| compound | system | theory | remark | result |
|---|---|---|---|---|
| adsorbed atomic W on the W(111) surface (bcc phase) | in a larger cell of 135 sites, ideal cut | DFT (PBEsol) | not checked against measurements; this ideal face wouldn't be stable in equilibrium | formation energy relative to the bulk 0.26 eV |
| Ir-for-W substitution in a freestanding 2H-phase WS2 monolayer | - | rev-vdW-DF2 | not checked against measurements | E_form (neutral, vs. fcc Ir and bcc W) 4.15 eV |
| the reaction Al(N(CH3)2)(acac)* → Al(acac)* + N(CH3)2* on Al-terminated θ-CuAl2(001) | acac: acetylacetonate | r2SCAN+rVV10//rev-vdW-DF2 | this method puts whole depositions too far uphill; the surface itself rearranges | ΔrE for separately adsorbed species 0.63 eV |
| uncovered amorphous HfO2 surface | ligand transfer O* + Hhfac → O-H* + hfac*, which hands hfac to a top Hf atom (originally bonded to 5 O), 1.19 nm² cell | HSE06-D3(BJ)//r2SCAN+rVV10 | not checked against measurements; one patch of a glass that a learned potential made | pre-reaction adsorption energy, negative for a bound state -1.59 eV; reaction energy referenced to the separated reactants -3.19 eV |
| O vacancy in TiN(001)/m-HfO2(010)/TiN(001) | 6.9 Å from the electrode's outer plane at interface 2, in the monoclinic HfO2, at a site bonded to 4 Hf, 9.4×10¹³ per cm² | HSE06 hybrid DFT | one site in one model; not checked against measurements | defect formation energy for electrons exchanged with the electrode Fermi level, with respect to O2 molecules 6.39 eV; E_scav of this O onto an interior N site of the electrode, that N pushed towards or into the interface (negative = favourable) 6.76 eV; energy to transfer this site's O onto an already vacant N site of the electrode (negative if energetically favourable) 2.38 eV; energy change on moving this site's O atom to the closer interface (negative if energetically favorable) 0.60 eV |
| H-transfer step from adsorbed CH2C(O)CHC(CH)O to the Ru(10-11) surface, CH2C(O)CHC(CH)O* → CH2C(O)CHC(C)O* + H* | - | harmonic transition-state theory on r2SCAN+rVV10//rev-vdW-DF2 | the same calculation in rev-vdW-DF2 missed its lab check on barriers | log10 kf(200 °C) in s⁻¹ 9.4; log10 kf(300 °C) in s⁻¹ 10.1; log10 kf(400 °C) in s⁻¹ 10.6; log₁₀(k_−1/s⁻¹), reverse step, per site with θ = 1 for each reacting adsorbate, T = 300 °C 4.5 |
| gas-phase dissociative electron attachment e⁻ + CoCp(CO) → Co(CO) + Cp⁻ | - | CCSD(T)//ωB97X-D3(BJ) | not checked against measurements; some of this molecule's thresholds have a large triples correction | 0 K thermochemical limit for the reaction 2.38 eV |
| wurtzite Ga0.75Sc0.25N doped with 2.08% La on the cation sites | stress-free, one quasi-random Ga35Sc12LaN48 cell | r2SCAN+rVV10 | not checked against measurements | longitudinal acoustic velocity along c (open circuit) 7.24 km/s |
| silicon (111) surface with one CH3 bonded to every outermost atom | O atom (bonded to 2 Si of the surface) of reacted H2O2 (split into H2O (with no bond to the surface) and O (on Si)), coverage 0.87 per nm² | HSE06 ΔSCF on r2SCAN+rVV10 geometries | not checked against measurements; other products may be lower | O 1s core-electron binding energy shift (ΔCEBE) from the O with bonded neighbours H and O in H2O2 vapour -6.14 eV |
| thermal ALD of Al3Ta on Al-terminated Al3Ta(110) from TaI5, then Al(CH3)3, then H2 | doses: 10 Pa for 2 s then 100 Pa for 10 s then 100 Pa for 10 s, with 5 s purges | a mean-field microkinetic model on RPBE//rev-vdW-DF2 (worse than guessing on published processes) | this model missed its lab check; growth from the precursor alone may be false; saturation is unsure, as dense layers rebuild the surface; no growth of Al3Ta; that may be false, as this functional puts deposition too far uphill | net Al atom uptake per ALD cycle at 100 °C 0.00 atoms/nm²; net Ta atom uptake per ALD cycle at 100 °C 0.00 atoms/nm²; net Al atom uptake per ALD cycle at 200 °C 0.00 atoms/nm²; net Ta atom uptake per ALD cycle at 200 °C 0.12 atoms/nm² |
| perovskite-type SrTiO3 | (001) film clamped to the lattice of SrRuO3, space group P1, pseudocubic axes a ≤ b | DFT-LDA | not checked against measurements; functionals disagree on how polar it is; the cell is polar, so this may be a frozen ferroelectric's response; its symmetry isn't settled; omits the quantum motion that keeps real SrTiO3 non-polar | point-charge polarization with formal ionic charges 6.0 μC/cm² |
| SiO2 on Si(110) | Si atom (bonded to 3 O at 1.60 to 1.65 Å and 1 Si at 2.31 Å; 1.3 Å from the defect's centre; 2.1 Å into the amorphous SiO2 from the interface) at an O vacancy (charge 0; 2.5 Å into the amorphous SiO2 from the interface) in a stack | r2SCAN ΔSCF on HSE06 geometries | atoms' shifts narrowly missed their lab check; one small model of the interface; the frozen core made Si's shifts 12% too large in test molecules; includes this model's interface dipole | Si 2p core-level binding-energy shift ΔEB from the average peak position inside the pristine silicon 2.61 eV |